(101) surface of α-cristobalite SiO2 with 4.9 Q³ silanols/nm², band of the torsion of CH3 bonded to C (one mode per cell) at the reacting site after the step O-H* + Si(nPr)Cl3 → O-Si(nPr)Cl2* + HCl, 1.6 nm² cell / DFT-PBEsol (remark: not checked against measurements; the product may have lower forms; less sure, as it couples to atoms that were held) / surface-normal component of the infrared intensity per cell: 0.3 km/mol